First-principles data

With r²SCAN, we obtain for La6FeSn2 in Fm-3m, cubic a Bader volume averaged over La sites of 27.6 Å^3, a Bader volume averaged over Fe sites of 19.1 Å^3 and a Bader volume averaged over Sn sites of 46.4 Å^3.
Calculations on LiLaCe2N4 in Cmcm, orthorhombic with r²SCAN yield a Bader volume averaged over Li sites of 2.9 Å^3, a Bader volume averaged over La sites of 20.3 Å^3, a Bader volume averaged over Ce sites of 16.5 Å^3 and a Bader volume averaged over N sites of 15.7 Å^3.
Calculations on AgBiGeTe3 in Imm2 with r²SCAN+rVV10 yield a Bader volume averaged over Ag sites of 21.3 Å^3, a Bader volume averaged over Bi sites of 26.1 Å^3, a Bader volume averaged over Ge sites of 20.6 Å^3 and a Bader volume averaged over Te sites of 33.8 Å^3.
With r²SCAN, we obtain for Ba2AlRuO6 in Fm-3m, cubic a Bader volume averaged over Ba sites of 19.6 Å^3, a Bader volume averaged over Al sites of 3.4 Å^3, a Bader volume averaged over Ru sites of 9.8 Å^3 and a Bader volume averaged over O sites of 11.8 Å^3.
Calculations on Sc4RhCu2Al in R-3m with r²SCAN yield a Bader volume averaged over Sc sites of 11.5 Å^3, a Bader volume averaged over Rh sites of 28.0 Å^3, a Bader volume averaged over Cu sites of 21.3 Å^3 and a Bader volume averaged over Al sites of 23.8 Å^3.
Calculations on RaSrHfSnO6 in F-43m, cubic with r²SCAN yield a Bader volume averaged over Ra sites of 23.6 Å^3, a Bader volume averaged over Sr sites of 17.5 Å^3, a Bader volume averaged over Hf sites of 9.7 Å^3, a Bader volume averaged over Sn sites of 9.6 Å^3 and a Bader volume averaged over O sites of 13.7 Å^3.
Calculations on Ca2Rh5Sn4 in Fmmm, orthorhombic with r²SCAN yield a Bader volume averaged over Ca sites of 15.2 Å^3, a Bader volume averaged over Rh sites of 23.3 Å^3 and a Bader volume averaged over Sn sites of 21.6 Å^3.
With r²SCAN, we obtain for Zr2NbPt in P4/mmm a Bader volume averaged over Zr sites of 15.0 Å^3, a Bader volume averaged over Nb sites of 20.1 Å^3 and a Bader volume averaged over Pt sites of 25.9 Å^3.